Simulation summary

the gas-phase dissociative ionization e⁻ + GeH2(thf) → GeH(thf) + H⁺ + 2 e⁻ (thf: tetrahydrofuran) was studied in B2GP-PLYP-D3(BJ)//ωB97X-D3(BJ) (remark: not checked against measurements), where its thermochemical threshold Eth(0 K) equals 16.51 eV.